vdW-DF2 predicts that In₂MnS₂Se₂ (Cm) has an electronic DOS in a window of about ±0.4 eV centered on the Fermi energy of 0.209 states/eV per atom and a maximum site-projected spin moment of 3.825 Bohr magnetons. PBEsol predicts that Al₂Zn₃Cu₄ (P-3m1) has a mean atomic volume of 12.7 A^3/atom. MS0 gives the (100) face of Cu₅Co₂ (Immm) (slab thickness = 6.1 Å) (remark: doubtful: it includes the strain energy of another functional's geometry) a γ_surf of 1.86 J m-2. PBEsol predicts that a neutral Ti-site vacancy (next to 4 Mn, 8 Rh and 2 Ti) in Rh₄MnTi₃ (P4/mmm) (cell size N_atoms = 32) (remark: not the ground state) has an electronic DOS in a window of about ±0.4 eV centered on the Fermi energy of 0.788 states/eV per atom, an electron spin polarization in an energy window around E_F of -5.41 %, a net spin magnetisation per cell of 17.03 Bohr magnetons and a maximum site-projected spin moment of 3.753 Bohr magnetons.